compound & symmetry & system & theory & work function [eV] \\
\hline
Ru2AlSi2 & P4/mmm & (102) surface & r²SCAN & 4.8 \\
L21 InMnPd$_2$ (211) & - & - & r²SCAN & 4.3 \\
TaAl2B4 & R-3m & (0001) surface & r²SCAN & 4.4 \\
RuPdO$_4$ (010) & Cmmm & - & r²SCAN & 6.5 \\
GaAg$_3$Sc$_4$ (113) & P4/mmm & - & r²SCAN & 3.6 \\
Nb2N3 & P-4m2 & (100) surface & GGA-PBEsol & 3.6 \\
Sc4SiTe3 & P2/c & (011) surface & r²SCAN & 3.4 \\
GaRuLa$_4$Te$_2$ (01-15) & R-3m & - & r²SCAN & 2.8 \\
NiThLaN (111) & Cmcm & spin polarisation off & DFT-LDA & 2.8 \\
Au$_2$MoTi$_2$ (001) & I4/mmm & - & r²SCAN & 4.5 \\
AcCoSi & P213 & (100) surface, no spin & r²SCAN & 3.2 \\
Pd$_6$Ra$_9$O$_2$ (0001) & R-3 & - & r²SCAN & 2.0 \\
Ag$_2$Th$_5$Sb (310) & I4/mcm & - & r²SCAN+rVV10 & 3.4 \\
B2 ZnY (111) & - & - & r²SCAN & 3.2 \\
CoTe3 & P-31m & (10-12) surface, no spin & r²SCAN+rVV10 & 5.1 \\
Ti2AuN & Cmcm & (150) surface & r²SCAN & 3.9 \\
Bi$_8$Rh$_5$ (111) & P-1 & - & r²SCAN+rVV10 & 4.1 \\
Al$_2$CuLi$_6$ (22-43) & R-3m & - & r²SCAN & 3.2 \\
ZrAg3 & I4/mmm & (101) surface & r²SCAN & 4.4 \\
Ta4Nb3Te14 & C2/m & (20-1) surface & r²SCAN+rVV10 & 5.0 \\
Hf$_6$C$_3$N$_5$ (01-14) & P-3m1 & - & r²SCAN & 2.4 \\
Zr3Si & P42/n & (211) surface & r²SCAN & 4.0 \\
Fe$_4$YP$_2$ (100) & P4$_2$/mnm & - & r²SCAN & 4.5 \\
LaCrB4(100) surface & #55 & - & r²SCAN & 3.7 \\